{"formula": "ScW₃Re₂B₄", "sg": "Pmmm, #47", "xc": "r2SCAN", "volume per atom [Å^3/atom]": 11.5}